| compound | space group | case | functional | cell volume per atom [Å^3/atom] |
|---|---|---|---|---|
| Ba2O6SnTi | P4/mmm, tetragonal | (110)-plane biaxial strain: -2% | MACE-MPA-0 (machine-learned potential) | 13.5 |
| SSeSn | P2_1/m, monoclinic | - | PBE+D3(BJ) | 24.2 |